First-principles data

- rhombohedral In2Ga2SbN5 (No. 160): rev-vdW-DF2 computed energy band gap 0.00 eV